Computed values

* MoP in P-6m2, free-standing 1.12 nm thick (10-10) film, 8 atomic layers, unlike faces with the top one P-terminated, with 9.7 O atoms/nm² adsorbed in an ordered layer on the top face: r2SCAN O height above the topmost atom of the film 1.16 Å, shortest O(ads)–P interatomic distance 1.54 Å